Computed values

* Pb2SSe, sheet: DFT-PBE theoretical direct band gap 1.441 eV
* Ba$_{2}$SnTiO$_{6}$ (Fm$\bar{3}$m): SevenNet-l3i5+D3(BJ) (machine-learned potential) volume per atom 13.6 Å³/atom
* VO2 (Fm-3m): SCAN (remark: doubtful: it includes the strain energy of another functional's geometry) relative total energy (C2/m phase taken as zero) 312.8 meV per atom
* Sr2ZnN2 (I4/mmm): hybrid DFT (HSE06) theoretical VBM–CBM gap 1.71 eV